DFT results

Crystal & Space group & System & Method & Result \\
\hline
BaCu2Al & #194 & - & r2SCAN meta-GGA & occupation n_5p per Ba atom 6.0; barium 5p band centre (filled states only, Fermi level at zero) -14.07 eV; occupation n_3d per Cu atom 9.8; copper 3d band centre (filled states only, Fermi level at zero) -3.16 eV; occupation n_3p per Al atom 3.1; aluminum 3p band centre (filled states only, Fermi level at zero) -2.29 eV \\
ScNi4Pt & #216 & - & r2SCAN meta-GGA & Ni-site μ_spin magnitude (incl. SOC) 0.49 Bohr magnetons; Pt-site μ_spin magnitude (incl. SOC) 0.15 Bohr magnetons; net spin moment with SOC 1.71 μB per formula unit \\
NaGe & #14 & - & r2SCAN shifted to the HSE06 gap & b-axis refractive index at 589 nm 4.19; index of refraction at 21° to the a-axis for a wavelength of 589 nm 4.26; refractive index at 47° from [001] at a wavelength of 589 nm 4.65 \\
NaLaOsH6 & #216 & - & HSE06 hybrid DFT & computed energy gap 3.7 eV \\
Ag2ZnF5 & Cc & - & r2SCAN meta-GGA & conduction-band effective mass 9.50 m0 \\
IrCu2Zn8 & #71 & - & r2SCAN meta-GGA & ΔE_f -0.1 eV per atom \\
Th2Pt4BeSi3 & #115 & - & r2SCAN meta-GGA & volume 18 Å³ per atom \\
RbLaP4O12 & #4 & - & r2SCAN meta-GGA & La quadrupolar coupling constant C_Q (absolute value) 26.7 MHz; highest La NQR frequency 5.63 MHz \\
La2IrPdAs2O2 & #115 & - & r2SCAN meta-GGA & ΔE_f -2.0 eV per atom \\
ZrTeSe4 & #10 & - & r2SCAN+rVV10 & NN Zr–Se separation 2.70 Å; NN Te–Se separation 2.78 Å \\
Ag2SiF6 & #12 & - & r2SCAN meta-GGA & elastic tensor component C11 33.8 GPa; elastic tensor component C12 19.4 GPa; elastic tensor component C13 18.3 GPa; elastic tensor component C22 42.6 GPa; elastic tensor component C23 24.2 GPa; elastic tensor component C33 47.3 GPa \\
Sr3In2Sn2 & Immm & 119Sn Mössbauer spectrum & r2SCAN meta-GGA & Sn isomer shift relative to CaSnO3 or SnO2 1.93 mm/s; Mössbauer quadrupole splitting of tin 0.76 mm/s; main component V_zz of the EFG tensor at Sn -9.08 ×10²¹ V/m²; electric field gradient asymmetry η at the tin nucleus 0.27 \\
Pd7Cu2 & C2/m & - & r2SCAN meta-GGA & mean Pd Bader volume 15.1 Å3; mean Cu Bader volume 11.2 Å3 \\
SrCaBiI & #166 & - & HSE06 hybrid DFT & computed energy gap 2.5 eV \\
MoZnSn4 & #140 & - & r2SCAN meta-GGA & Zn quadrupolar coupling constant C_Q (absolute value) 27.3 MHz; highest Zn NQR frequency 8.18 MHz; main component V_zz of the EFG tensor at Sn -18.1 ×10²¹ V/m²; electric field gradient asymmetry η at the tin nucleus 0.80 \\
CsTc(SO4)2 & #147 & - & r2SCAN meta-GGA & conduction-band effective mass 11.00 m0 \\